DFT results

According to WC, the Co-Cu compound CoCu₃ (space group P6̄m2) has a DOS within ~0.2 eV of E_F of 0.621 states/eV per atom, a mean Fermi speed of 4.411 10⁵ m/s, a spin polarization around the Fermi energy of -44.58 % and a largest single-site spin moment (m_max) of 1.531 μB.
At the DFT-LDA level, HfTiSi₂ (hafnium titanium silicide) (space group Pmc2₁) (+1.5% biaxial strain in the (001) plane) shows a DOS within ~0.2 eV of E_F of 0.291 states/eV per atom.
At the DFT (PBEsol) level, C1 N1 Nb1 Ta1 (space group R3m) shows a DOS within ~0.2 eV of E_F of 0.297 states/eV per atom and a mean Fermi speed of 7.865 10⁵ m/s.
According to WC, the Ni-Pt compound Ni₃Pt (space group P6̄m2) (on the lattice of Ni3Fe) has a DOS within ~0.2 eV of E_F of 1.848 states/eV per atom, a mean Fermi speed of 2.226 10⁵ m/s, a spin polarization around the Fermi energy of -78.13 % and a largest single-site spin moment (m_max) of 0.694 μB.
At the rSCAN level, the Cu-Au-Ag compound Cu₂AuAg (space group Pmm2) (+1% biaxial strain in the (001) plane) (remark: doubtful) shows a DOS within ~0.2 eV of E_F of 0.272 states/eV per atom.
At the DFT (PBE) level, InBSb2 (space group P-4m2) (remark: doubtful) shows a DOS within ~0.2 eV of E_F of 0.095 states/eV per atom.
At the revPBE level, an atomically thin sheet of Mo2 Nb2 S5 Se3 (+3% biaxial strain in its plane) shows a DOS within ~0.2 eV of E_F of 0.501 states/eV per atom.
At the SCAN level, B1 hafnium(III) nitride shows a DOS within ~0.2 eV of E_F of 0.292 states/eV per atom and a mean Fermi speed of 11.33 10⁵ m/s.
At the DFT (PBEsol) level, the Zr-Ag compound ZrAg₅ (space group F4̄3m) shows a DOS within ~0.2 eV of E_F of 0.649 states/eV per atom.
At the r2SCAN meta-GGA level, the Ti-Co compound TiCo₂ (space group Fd3̄m) (on the lattice of ZrCo2) (remark: doubtful) shows a DOS within ~0.2 eV of E_F of 0.890 states/eV per atom, a spin polarization around the Fermi energy of -34.18 % and a largest single-site spin moment (m_max) of 1.661 μB.
At the DFT-LDA level, SnReSe4 (space group P3m1) (at 4 GPa) shows a DOS within ~0.2 eV of E_F of 0.590 states/eV per atom, a spin polarization around the Fermi energy of 39.70 % and a largest single-site spin moment (m_max) of 0.658 μB.
According to DFT-LDA, an atomically thin sheet of tantalum(IV) telluride has a DOS within ~0.2 eV of E_F of 1.018 states/eV per atom.
At the r2SCAN+D3(BJ) level, Cd1 Cu1 Ge2 O6 (space group R3) shows a DOS within ~0.2 eV of E_F of 0.357 states/eV per atom, a spin polarization around the Fermi energy of -100 % and a largest single-site spin moment (m_max) of 0.644 μB.
At the GFN1-xTB (tight binding) level, NbS2 (space group P-3m1) (+2% biaxial strain in the (0001) plane) shows a DOS within ~0.2 eV of E_F of 1.200 states/eV per atom, a mean Fermi speed of 1.838 10⁵ m/s and a mean in-plane stress (negative in compression) of 2.346 GPa.
According to DFT (PBE), BaZrTe6 (space group Amm2) has a DOS within ~0.2 eV of E_F of 0.401 states/eV per atom.
At the DFT (PBEsol) level, PbH₄ (lead hydride) (space group Cmcm) shows a DOS within ~0.2 eV of E_F of 0.147 states/eV per atom.